{"compound": "HfCl4 on the α-cristobalite SiO2(101) facet with 4.9 NH2 moieties per nm²", "system": "adsorbed as the whole molecule, 0.61 per square nanometre", "method": "r2SCAN+rVV10", "remark": "the surface is metastable, as it has a lower form", "surface deformation energy [eV]": 0.55, "deformation energy of the adsorbate [eV]": 1.15, "interaction energy of the deformed adsorbate and surface [eV]": -3.42, "nonlocal dispersion component of E_ads [eV]": -0.49, "ΔZPE_ads [eV]": 0.02, "highest adsorbate harmonic frequency [cm⁻¹]": 372}
{"compound": "H2 on the fluorinated (001) surface of monoclinic HfO2 carrying 7.6 bridging F atoms per nm²", "system": "adsorbed as the whole molecule, 0.95 per square nanometre", "method": "r2SCAN+rVV10", "remark": "one of several forms of this termination; the surface is metastable, as it has a lower form", "surface deformation energy [eV]": 0.02, "deformation energy of the adsorbate [eV]": 0.00, "interaction energy of the deformed adsorbate and surface [eV]": -0.24, "nonlocal dispersion component of E_ads [eV]": -0.06, "ΔZPE_ads [eV]": 0.12, "highest adsorbate harmonic frequency [cm⁻¹]": 4245}